rhombohedral La6O12U (R-3, No. 148), neutral H interstitial, cell size N_atoms = 38; r2SCAN; theoretical widest DOS gap near the Fermi level EF 1.945 eV; theoretical energy gap between occupied and unoccupied states 0.245 eV
Co3CuSn6 (P3m1); r2SCAN; enthalpy of formation 0.1 eV per atom
Sn2Ge6SeS3Te4 (Pm); r2SCAN (remark: doubtful: it includes the strain energy of another functional's geometry); enthalpy of formation -0.1 eV per atom
monoclinic GaIn3N6Sc2 (C2/m, No. 12), neutral N vacancy (next to 4 In and 2 Sc), cell size N_atoms = 36; r2SCAN; mean outward relaxation of the nearest neighbours around the defect 0.008 Å; largest atomic shift in the host crystal 0.110 Å